First-principles data

single Cu adatom on 1 ML pseudomorphic Al/Ru(0001)
functional: RPBE
remark: not checked against measurements; the added element's arrangement is assumed
ΔE_hop, easy direction: 0.086 eV

single Cu adatom on the Cu_0.75Si_0.25 surface alloy on Cu(111) (alloyed in the top layer only)
functional: RPBE
remark: not checked against measurements; the added element's arrangement is assumed
ΔE_hop, easy direction: 0.244 eV

lone Cu adatom on the Mn-alloyed Co(0001) surface, with Mn in 25% of top-layer sites
functional: r²SCAN+rVV10
remark: not checked against measurements; the added element's arrangement is assumed
ΔE_hop, easy direction: 0.516 eV

isolated Au adatom on the bare AlN(101̄0) surface
functional: HSE06//r²SCAN+rVV10
remark: the same calculation in r2SCAN+rVV10 missed its lab check on barriers
ΔE_hop, easy direction: 0.656 eV
adatom migration barrier for hopping in the second most favorable direction: 0.657 eV

a single Cu adatom on TiN(111), with a full layer of NH in the places of the next N
functional: RPBE
remark: the same calculation in r2SCAN+rVV10 missed its lab check on barriers; an idealized termination
ΔE_hop, easy direction: 0.540 eV

a single Mo adatom on one layer of pseudomorphic Mo on W(110)
functional: RPBE
remark: not checked against measurements; the added element's arrangement is assumed
ΔE_hop, easy direction: 0.601 eV

Mo adatom on Mo(110), 3% biaxial compression
functional: r²SCAN+rVV10
remark: not checked against measurements
ΔE_hop, easy direction: 0.587 eV

single Cu atom adsorbed on Si(111) with a monolayer of H (one atop each top-layer Si atom)
functional: DFT (PBEsol)
remark: the same calculation in r2SCAN+rVV10 missed its lab check on barriers; the adatom is metastable, as it's lower once it enters or rearranges the surface
ΔE_hop, easy direction: 0.135 eV

one Ti adatom on pristine θ-TaN(0001) with Ta termination
functional: RPBE
remark: the same calculation in r2SCAN+rVV10 missed its lab check on barriers
ΔE_hop, easy direction: 0.190 eV

Rh_1 on Ir(111)
functional: r²SCAN+rVV10
remark: this method missed its lab check on barriers
ΔE_hop, easy direction: 0.222 eV

a single Si adatom on Al(111)
functional: r²SCAN+rVV10
remark: this method missed its lab check on barriers
ΔE_hop, easy direction: 0.041 eV

isolated Ag adatom on the bare GaN(101̄0) surface
functional: rev-vdW-DF2
remark: the same calculation in r2SCAN+rVV10 missed its lab check on barriers
ΔE_hop, easy direction: 0.303 eV
adatom migration barrier for hopping in the second most favorable direction: 0.521 eV